Simulation summary

According to r²SCAN+rVV10//rev-vdW-DF2, Mo(CO)₆(g) = Mo(s) + 6 CO(g) (remark: this method missed its lab check, putting depositions too far uphill) has a reaction energy from total electronic energies of 5.26 eV, a Gibbs free energy change at 200 °C for gaseous reactants and products each at 1 bar of 1.50 eV, a Gibbs free energy change at 300 °C for gaseous reactants and products each at 1 bar of 0.79 eV and a Gibbs free energy change at 400 °C for gaseous reactants and products each at 1 bar of 0.09 eV.

At the RPBE//rev-vdW-DF2 level, the reaction Ru(cymene)(chd)(g) + 16 NH3(g) → Ru(s) + 16 HCN(g) + 27 H2(g) (chd: 1,3-cyclohexadiene, cymene: p-cymene) (remark: this method missed its lab check, putting depositions too far uphill) shows a reaction energy from total electronic energies of 32.87 eV, a Gibbs free energy change at 200 °C for gaseous reactants and products each at 1 bar of 9.79 eV, a Gibbs free energy change at 300 °C for gaseous reactants and products each at 1 bar of 6.29 eV and a Gibbs free energy change at 400 °C for gaseous reactants and products each at 1 bar of 2.72 eV.

According to rev-vdW-DF2, the reaction Ir(EtCp)(cod)(g) + 15 HCOOH(g) → Ir(s) + 30 CO(g) + 51/2 H2(g) (cod: 1,5-cyclooctadiene) (remark: this method missed its lab check, putting depositions too far uphill) has a reaction energy from total electronic energies of 37.64 eV, a Gibbs free energy change at 200 °C for gaseous reactants and products each at 1 bar of 4.61 eV, a Gibbs free energy change at 300 °C for gaseous reactants and products each at 1 bar of -0.89 eV and a Gibbs free energy change at 400 °C for gaseous reactants and products each at 1 bar of -6.43 eV.

At the r²SCAN+rVV10//rev-vdW-DF2 level, the reaction Rh(acac)3(g) + 24 H2O(g) → Rh(s) + 15 CO2(g) + 69/2 H2(g) (acac: acetylacetonate) (remark: this method missed its lab check, putting depositions too far uphill) shows a reaction energy from total electronic energies of 16.23 eV, a Gibbs free energy change at 200 °C for gaseous reactants and products each at 1 bar of -3.25 eV, a Gibbs free energy change at 300 °C for gaseous reactants and products each at 1 bar of -6.00 eV and a Gibbs free energy change at 400 °C for gaseous reactants and products each at 1 bar of -8.82 eV.